Relaxed structures from a DFT study of an N vacancy near the interface of pseudomorphic Al0.5Ga0.5N on GaN(0001)

They can include metastable forms and reference structures, such as a clean host or a free molecule. Learned potentials proposed many of the starting structures, and made any amorphous part.

A periodic cell (Al80Ga240N319, charge +3), relaxed in HSE06:
639
Lattice="12.7344 11.0283 0 -12.7344 11.0283 0 0 0 25.6158" pbc="T T T"
N 0.001 1.833 0.722
N -4.777 4.596 0.676
N -1.592 4.596 0.723
N 1.585 4.574 0.672
N 4.78 4.577 0.717
N -6.373 7.352 0.675
N -3.189 7.355 0.721
N -0.022 7.358 0.672
N 6.383 7.358 0.672
N -11.141 10.108 0.72
N -7.963 10.106 0.676
N -4.776 10.109 0.72
N -1.599 10.111 0.678
N 1.578 10.125 0.717
N 4.788 10.122 0.672
N 7.964 10.113 0.722
N 11.141 10.107 0.676
N -9.554 12.861 0.677
N -6.365 12.861 0.722
N -3.188 12.866 0.677
N -0.004 12.873 0.722
N 3.181 12.868 0.679
N 6.373 12.873 0.722
N 9.549 12.866 0.677
N -4.777 15.622 0.678
N -1.592 15.627 0.721
N 1.589 15.624 0.676
N 4.777 15.626 0.721
N -3.177 18.383 0.721
N 0 18.38 0.675
N 3.185 18.381 0.72
N 3.185 7.354 0.799
Ga -3.195 3.672 1.322
Ga -0.01 3.662 1.333
Ga 3.178 3.657 1.315
Ga -4.789 6.431 1.321
Ga -1.609 6.432 1.333
Ga 1.531 6.398 1.252
Ga 4.835 6.404 1.268
Ga -9.547 9.19 1.337
Ga -6.375 9.186 1.323
Ga -3.186 9.194 1.335
Ga -0.019 9.196 1.315
Ga 6.375 9.196 1.316
Ga 9.561 9.194 1.335
Ga 3.188 9.259 1.268
Ga -11.139 11.942 1.335
Ga -7.964 11.936 1.321
Ga -4.769 11.945 1.335
Ga -1.601 11.949 1.321
Ga 11.135 11.939 1.321
Ga 1.59 11.971 1.333
Ga 4.776 11.967 1.319
Ga 7.967 11.954 1.335
Ga -6.35 14.691 1.332
Ga -3.184 14.7 1.322
Ga 0.004 14.715 1.335
Ga 3.178 14.711 1.322
Ga 6.371 14.715 1.335
Ga -4.76 17.454 1.319
Ga -1.58 17.465 1.335
Ga 1.588 17.461 1.323
Ga 4.777 17.466 1.337
Ga -0.003 20.214 1.323
N -3.187 3.675 3.29
N -0.001 3.674 3.3
N 3.181 3.675 3.292
N -4.781 6.433 3.287
N -1.594 6.434 3.3
N 1.563 6.417 3.281
N 4.799 6.421 3.291
N -9.55 9.19 3.297
N -6.37 9.189 3.288
N -3.182 9.192 3.297
N -0.003 9.19 3.292
N 3.184 9.219 3.291
N 6.364 9.189 3.292
N 9.551 9.192 3.297
N -11.141 11.947 3.297
N -7.963 11.945 3.289
N -4.773 11.947 3.296
N -1.595 11.946 3.289
N 4.773 11.95 3.292
N 7.96 11.948 3.298
N 11.138 11.944 3.288
N 1.592 11.952 3.3
N -6.364 14.703 3.3
N -3.186 14.703 3.29
N 0.001 14.709 3.296
N 3.181 14.705 3.29
N 6.368 14.709 3.296
N -4.776 17.46 3.292
N -1.588 17.463 3.295
N 1.59 17.461 3.288
N 4.775 17.463 3.296
N -0.003 20.217 3.288
Ga 3.18 7.351 3.373
Ga -0.004 1.824 3.913
Ga -4.777 4.599 3.923
Ga -1.601 4.59 3.917
Ga 1.588 4.572 3.904
Ga 4.777 4.571 3.901
Ga -6.372 7.354 3.924
Ga -3.199 7.355 3.913
Ga -0.023 7.362 3.904
Ga 6.388 7.361 3.905
Ga -11.143 10.103 3.921
Ga -7.961 10.104 3.925
Ga -4.782 10.107 3.92
Ga -1.604 10.117 3.924
Ga 1.571 10.125 3.901
Ga 4.793 10.125 3.905
Ga 7.969 10.115 3.921
Ga 11.147 10.108 3.923
Ga -9.551 12.852 3.925
Ga -6.368 12.852 3.913
Ga -3.186 12.867 3.924
Ga -0.011 12.877 3.913
Ga 3.183 12.878 3.921
Ga 6.374 12.877 3.913
Ga 9.553 12.867 3.924
Ga -4.768 15.62 3.92
Ga -1.592 15.626 3.92
Ga 1.592 15.629 3.924
Ga 4.774 15.628 3.921
Ga -3.172 18.383 3.913
Ga 0.005 18.382 3.924
Ga 3.182 18.38 3.922
N 0 1.819 5.878
N -4.771 4.6 5.885
N -1.589 4.597 5.886
N 1.597 4.581 5.878
N 4.768 4.58 5.877
N -6.373 7.353 5.884
N -3.2 7.361 5.878
N -0.011 7.365 5.878
N 6.376 7.365 5.879
N -11.142 10.107 5.883
N -7.962 10.107 5.885
N -4.778 10.106 5.883
N -1.59 10.108 5.888
N 1.574 10.113 5.877
N 4.79 10.113 5.879
N 7.955 10.108 5.886
N 11.143 10.107 5.884
N -6.37 12.848 5.878
N -9.552 12.87 5.888
N -3.189 12.866 5.885
N -0.019 12.877 5.878
N 3.183 12.864 5.888
N 6.383 12.877 5.878
N 9.555 12.866 5.885
N -4.781 15.625 5.888
N -1.598 15.628 5.883
N 1.589 15.623 5.886
N 4.775 15.622 5.884
N -3.17 18.389 5.878
N 0.004 18.382 5.884
N 3.182 18.379 5.883
Ga -0.043 3.616 6.527
Ga 3.183 3.649 6.548
Ga -3.195 3.671 6.524
Ga -4.794 6.436 6.523
Ga -1.667 6.426 6.527
Ga -9.552 9.184 6.521
Ga -6.372 9.188 6.522
Ga -3.195 9.196 6.524
Ga -0.023 9.204 6.548
Ga 6.389 9.204 6.548
Ga 9.559 9.196 6.524
Ga -11.141 11.932 6.524
Ga -7.963 11.932 6.524
Ga -4.772 11.934 6.523
Ga 11.137 11.934 6.523
Ga -1.603 11.952 6.524
Ga 1.56 12.016 6.527
Ga 4.805 12.017 6.527
Ga 7.968 11.951 6.524
Ga -6.327 14.644 6.527
Ga -3.174 14.699 6.524
Ga -0.006 14.721 6.522
Ga 3.183 14.721 6.523
Ga 6.37 14.721 6.522
Ga -4.703 17.454 6.527
Ga -1.576 17.464 6.522
Ga 1.594 17.464 6.522
Ga 4.77 17.464 6.521
Ga 0.003 20.216 6.522
Ga 1.238 6.23 6.659
Ga 5.128 6.229 6.66
Ga 3.182 9.6 6.66
N -3.183 3.678 8.477
N 0.002 3.678 8.478
N 3.183 3.675 8.488
N -4.776 6.433 8.477
N -1.59 6.435 8.477
N 1.585 6.43 8.487
N 4.781 6.43 8.49
N -9.552 9.19 8.48
N -6.368 9.19 8.477
N -3.185 9.19 8.48
N -0.002 9.192 8.488
N 3.182 9.199 8.489
N 6.368 9.192 8.488
N 9.549 9.19 8.48
N -11.145 11.947 8.48
N -7.96 11.947 8.478
N -4.777 11.947 8.479
N -1.593 11.949 8.478
N 1.59 11.944 8.477
N 4.774 11.944 8.475
N 7.958 11.948 8.48
N 11.141 11.948 8.477
N -6.372 14.706 8.478
N -3.187 14.706 8.477
N -0.002 14.704 8.479
N 3.183 14.702 8.477
N 6.366 14.704 8.479
N -4.78 17.463 8.476
N -1.594 17.461 8.479
N 1.591 17.46 8.477
N 4.774 17.46 8.479
N -0.001 20.218 8.477
Ga -0.004 1.825 9.127
Ga -4.777 4.598 9.12
Ga -1.601 4.591 9.129
Ga -6.371 7.353 9.118
Ga -3.198 7.355 9.127
Ga 3.182 7.352 9.12
Ga -11.144 10.102 9.121
Ga -7.96 10.103 9.118
Ga -4.783 10.107 9.123
Ga -1.609 10.12 9.127
Ga 7.974 10.119 9.13
Ga 11.148 10.108 9.12
Ga -9.551 12.846 9.127
Ga -6.368 12.853 9.127
Ga -3.187 12.868 9.121
Ga -0.011 12.875 9.127
Ga 3.183 12.877 9.125
Ga 6.373 12.875 9.127
Ga 9.554 12.869 9.121
Ga -4.769 15.62 9.126
Ga -1.593 15.625 9.122
Ga 1.591 15.627 9.118
Ga 4.773 15.626 9.121
Ga -3.174 18.383 9.127
Ga 0.003 18.381 9.118
Ga 3.181 18.379 9.12
Ga 1.593 4.556 9.158
Ga 4.772 4.554 9.161
Ga -0.034 7.374 9.158
Ga 6.402 7.374 9.159
Ga 1.554 10.129 9.161
Ga 4.811 10.13 9.158
N -0.003 1.839 11.078
N -4.774 4.596 11.07
N -1.594 4.595 11.077
N 1.594 4.597 11.084
N 4.77 4.594 11.09
N -6.366 7.353 11.07
N -3.185 7.351 11.078
N 0.001 7.354 11.084
N 3.18 7.351 11.056
N 6.367 7.355 11.085
N -11.147 10.109 11.076
N -7.958 10.111 11.07
N -4.779 10.108 11.076
N -1.591 10.11 11.074
N 1.587 10.107 11.09
N 4.777 10.11 11.084
N 7.955 10.108 11.08
N 11.143 10.111 11.071
N -9.55 12.869 11.074
N -6.372 12.867 11.078
N -3.183 12.868 11.071
N -0.003 12.863 11.077
N 3.184 12.865 11.072
N 6.363 12.863 11.077
N 9.552 12.868 11.071
N -4.777 15.626 11.072
N -1.597 15.622 11.076
N 1.592 15.623 11.07
N 4.772 15.621 11.075
N -3.19 18.379 11.078
N 0 18.381 11.07
N 3.18 18.379 11.075
Ga -3.19 3.674 11.723
Ga -0.007 3.672 11.722
Ga 3.18 3.665 11.74
Ga -4.782 6.432 11.722
Ga -1.599 6.43 11.722
Ga 1.588 6.432 11.734
Ga 4.776 6.434 11.723
Ga -9.55 9.19 11.709
Ga -6.372 9.188 11.721
Ga -3.187 9.192 11.715
Ga -0.012 9.194 11.74
Ga 3.184 9.192 11.723
Ga 6.372 9.194 11.741
Ga 9.555 9.192 11.714
Ga -11.143 11.944 11.714
Ga -7.962 11.942 11.725
Ga -4.774 11.947 11.712
Ga -1.597 11.949 11.726
Ga 11.138 11.944 11.723
Ga 1.592 11.958 11.722
Ga 4.772 11.955 11.733
Ga 7.961 11.951 11.715
Ga -6.36 14.7 11.722
Ga -3.185 14.702 11.724
Ga 0.001 14.708 11.711
Ga 3.18 14.707 11.722
Ga 6.367 14.708 11.711
Ga -4.771 17.456 11.733
Ga -1.588 17.462 11.711
Ga 1.589 17.461 11.72
Ga 4.775 17.463 11.708
Ga -0.003 20.216 11.721
N -3.214 3.659 13.684
N 0.03 3.695 13.665
N 3.152 3.66 13.692
N -4.806 6.416 13.683
N 1.563 6.418 13.686
N -1.561 6.451 13.665
N 4.802 6.453 13.663
N -9.521 9.208 13.658
N -6.398 9.173 13.682
N -3.153 9.208 13.662
N -0.031 9.173 13.691
N 3.213 9.205 13.663
N 6.336 9.173 13.691
N 9.58 9.208 13.661
N -7.99 11.931 13.685
N -1.623 11.93 13.685
N 4.744 11.929 13.688
N 11.112 11.931 13.684
N -11.113 11.966 13.661
N -4.746 11.966 13.66
N 1.622 11.964 13.665
N 7.988 11.965 13.662
N -6.338 14.723 13.665
N -3.216 14.688 13.684
N 0.029 14.721 13.659
N 3.152 14.686 13.683
N 6.397 14.721 13.659
N -4.808 17.444 13.688
N 1.56 17.444 13.681
N -1.563 17.479 13.659
N 4.805 17.479 13.658
N -0.032 20.201 13.682
Ga 0.002 1.838 14.288
Al -4.778 4.595 14.27
Ga -1.592 4.596 14.29
Al 1.589 4.594 14.278
Ga 4.778 4.596 14.293
Al -6.37 7.351 14.268
Ga -3.185 7.354 14.287
Al -0.004 7.351 14.278
Ga 3.185 7.354 14.297
Al 6.366 7.352 14.278
Ga -11.141 10.109 14.283
Al -7.962 10.107 14.269
Ga -4.776 10.111 14.284
Al -1.597 10.11 14.276
Ga 1.593 10.113 14.293
Al 4.773 10.11 14.278
Ga 7.964 10.113 14.29
Al 11.142 10.109 14.271
Al -9.553 12.862 14.275
Ga -6.366 12.866 14.288
Al -3.187 12.866 14.271
Ga 0 12.87 14.288
Al 3.181 12.868 14.275
Ga 6.37 12.87 14.288
Al 9.549 12.866 14.271
Al -4.776 15.622 14.276
Ga -1.59 15.626 14.284
Al 1.589 15.624 14.269
Ga 4.777 15.626 14.283
Ga -3.18 18.383 14.287
Al -0.002 18.38 14.269
Ga 3.185 18.382 14.281
N 0.028 1.856 16.24
N -4.809 4.576 16.163
N -1.564 4.612 16.242
N 1.559 4.578 16.169
N 4.803 4.613 16.244
N -6.4 7.334 16.161
N -0.032 7.333 16.169
N 6.332 7.333 16.169
N -3.155 7.369 16.24
N 3.211 7.369 16.246
N -11.115 10.126 16.237
N -7.992 10.091 16.162
N -4.748 10.126 16.238
N -1.624 10.091 16.167
N 1.62 10.125 16.244
N 4.741 10.09 16.169
N 7.986 10.126 16.242
N 11.109 10.091 16.163
N -9.584 12.849 16.166
N -3.217 12.848 16.164
N 3.15 12.847 16.166
N 9.517 12.848 16.164
N -6.34 12.884 16.24
N 0.028 12.883 16.24
N 6.394 12.883 16.24
N -4.809 15.605 16.167
N -1.564 15.64 16.238
N 1.558 15.605 16.162
N 4.803 15.64 16.237
N -3.157 18.397 16.24
N -0.034 18.362 16.161
N 3.211 18.397 16.236
Ga -3.195 3.671 16.81
Al 0.004 3.679 16.809
Ga 3.173 3.67 16.815
Ga -4.787 6.428 16.808
Al -1.588 6.437 16.809
Ga 1.581 6.428 16.818
Al 4.78 6.436 16.814
Al -9.546 9.193 16.803
Ga -6.378 9.185 16.808
Al -3.18 9.194 16.806
Ga -0.011 9.185 16.815
Al 3.188 9.194 16.814
Ga 6.357 9.185 16.815
Al 9.556 9.194 16.806
Al -11.138 11.949 16.806
Ga -7.969 11.941 16.81
Ga -1.603 11.943 16.811
Ga 4.765 11.943 16.813
Ga 11.132 11.942 16.81
Al -4.771 11.95 16.805
Al 1.596 11.952 16.808
Al 7.964 11.951 16.806
Al -6.362 14.707 16.808
Ga -3.193 14.699 16.81
Al 0.005 14.709 16.804
Ga 3.173 14.701 16.809
Al 6.371 14.709 16.804
Ga -4.785 17.456 16.813
Al -1.586 17.465 16.804
Ga 1.582 17.457 16.807
Al 4.779 17.465 16.802
Ga -0.01 20.213 16.808
N 0.034 3.697 18.702
N -1.558 6.454 18.701
N 4.808 6.454 18.706
N -9.518 9.21 18.695
N -3.151 9.21 18.698
N 3.217 9.209 18.706
N 9.584 9.21 18.698
N -11.109 11.967 18.698
N -4.742 11.967 18.698
N 1.625 11.966 18.701
N 7.992 11.967 18.699
N -6.335 14.725 18.701
N 0.033 14.724 18.697
N 6.4 14.724 18.697
N -1.559 17.481 18.697
N 4.809 17.481 18.695
N -3.216 3.658 18.767
N 3.151 3.659 18.773
N -4.808 6.415 18.766
N 1.56 6.416 18.776
N -6.4 9.172 18.765
N -0.032 9.172 18.773
N 6.334 9.172 18.773
N -7.991 11.929 18.767
N -1.624 11.93 18.767
N 4.743 11.929 18.77
N 11.11 11.929 18.767
N -3.216 14.687 18.767
N 3.151 14.687 18.766
N -4.809 17.444 18.77
N 1.559 17.444 18.764
N -0.032 20.201 18.765
Ga 0.008 1.841 19.334
Al -4.782 4.593 19.333
Ga -1.586 4.599 19.335
Al 1.585 4.592 19.339
Ga 4.784 4.6 19.34
Al -6.375 7.349 19.332
Al -0.007 7.349 19.339
Al 6.361 7.349 19.34
Ga -3.178 7.358 19.334
Ga 3.191 7.357 19.343
Ga -11.135 10.113 19.333
Al -7.966 10.105 19.332
Ga -4.769 10.114 19.334
Al -1.6 10.107 19.334
Ga 1.599 10.116 19.34
Al 4.769 10.107 19.34
Ga 7.968 10.115 19.335
Al 11.137 10.106 19.333
Al -9.557 12.861 19.334
Ga -6.36 12.87 19.334
Al -3.191 12.863 19.334
Ga 0.006 12.873 19.334
Al 3.177 12.865 19.334
Ga 6.375 12.873 19.334
Al 9.545 12.863 19.334
Al -4.781 15.62 19.334
Ga -1.584 15.629 19.334
Al 1.585 15.621 19.332
Ga 4.783 15.63 19.333
Ga -3.174 18.386 19.334
Al -0.006 18.377 19.332
Ga 3.191 18.385 19.332
N -4.811 4.576 21.226
N 1.556 4.577 21.236
N -6.403 7.332 21.225
N -0.034 7.331 21.236
N 6.331 7.331 21.236
N -7.995 10.089 21.226
N -1.629 10.09 21.228
N 4.738 10.089 21.236
N 11.108 10.089 21.226
N -9.586 12.845 21.228
N -3.219 12.847 21.227
N 3.148 12.848 21.228
N 9.516 12.847 21.227
N -4.81 15.603 21.228
N 1.556 15.604 21.226
N -0.035 18.361 21.225
N 0.03 1.855 21.297
N -1.563 4.612 21.297
N 4.805 4.614 21.306
N -3.155 7.37 21.296
N 3.213 7.37 21.312
N -11.113 10.126 21.295
N -4.746 10.127 21.296
N 1.623 10.127 21.306
N 7.99 10.128 21.297
N -6.338 12.883 21.297
N 0.029 12.885 21.297
N 6.397 12.885 21.297
N -1.562 15.642 21.296
N 4.805 15.642 21.295
N -3.153 18.399 21.296
N 3.213 18.398 21.294
Ga -3.196 3.67 21.858
Al 0.001 3.676 21.86
Ga 3.173 3.666 21.857
Ga -4.788 6.428 21.858
Al -1.592 6.435 21.86
Ga 1.581 6.427 21.866
Al 4.78 6.436 21.869
Al -9.546 9.192 21.86
Ga -6.379 9.184 21.858
Al -3.182 9.194 21.86
Ga -0.015 9.188 21.857
Al 3.188 9.194 21.869
Ga 6.361 9.188 21.857
Al 9.557 9.194 21.86
Al -11.139 11.948 21.86
Ga -7.969 11.939 21.858
Al -4.771 11.949 21.86
Ga -1.603 11.944 21.858
Ga 4.765 11.948 21.857
Ga 11.132 11.941 21.858
Al 1.596 11.956 21.86
Al 7.964 11.952 21.861
Al -6.359 14.705 21.86
Ga -3.192 14.699 21.858
Al 0.005 14.71 21.86
Ga 3.173 14.703 21.858
Al 6.371 14.71 21.86
Ga -4.781 17.454 21.857
Al -1.585 17.465 21.86
Ga 1.582 17.457 21.858
Al 4.779 17.466 21.86
Ga -0.01 20.212 21.858
N -3.219 3.657 23.821
N 0.031 3.694 23.759
N 3.149 3.652 23.822
N -4.812 6.414 23.82
N 1.559 6.415 23.845
N -1.562 6.452 23.759
N 4.808 6.454 23.782
N -9.516 9.21 23.757
N -6.402 9.171 23.82
N -3.151 9.211 23.759
N -0.039 9.174 23.822
N 3.217 9.209 23.782
N 6.337 9.174 23.822
N 9.586 9.211 23.759
N -7.993 11.926 23.821
N -1.626 11.93 23.822
N 4.742 11.933 23.821
N 11.107 11.927 23.821
N -11.109 11.966 23.759
N -4.74 11.967 23.759
N 1.625 11.973 23.759
N 7.994 11.969 23.759
N -6.329 14.722 23.759
N -3.217 14.685 23.821
N 0.035 14.727 23.758
N 3.149 14.687 23.821
N 6.401 14.727 23.758
N -4.806 17.441 23.821
N 1.558 17.443 23.819
N -1.556 17.482 23.758
N 4.809 17.482 23.757
N -0.034 20.199 23.82
Ga 0.003 1.835 24.378
Al -4.78 4.595 24.388
Ga -1.591 4.596 24.377
Al 1.585 4.579 24.378
Ga 4.783 4.582 24.366
Al -6.374 7.351 24.388
Ga -3.186 7.356 24.377
Al -0.018 7.355 24.378
Ga 3.188 7.356 24.385
Al 6.377 7.356 24.378
Ga -11.137 10.109 24.379
Al -7.964 10.104 24.389
Ga -4.774 10.111 24.378
Al -1.603 10.112 24.387
Ga 1.584 10.124 24.366
Al 4.783 10.118 24.378
Ga 7.971 10.117 24.377
Al 11.141 10.106 24.388
Al -9.555 12.856 24.387
Ga -6.361 12.863 24.378
Al -3.189 12.865 24.388
Ga 0.001 12.876 24.378
Al 3.18 12.871 24.387
Ga 6.375 12.875 24.378
Al 9.548 12.865 24.388
Al -4.775 15.62 24.387
Ga -1.586 15.628 24.378
Al 1.588 15.625 24.389
Ga 4.779 15.63 24.379
Ga -3.173 18.385 24.378
Al -0.001 18.379 24.388
Ga 3.188 18.384 24.379
